First-principles data

According to r²SCAN+rVV10, the (10-10) surface of Y6FeSb2 (P-62m) (ending in Y over Sb and Y) has a vacuum work function of 3.13 eV.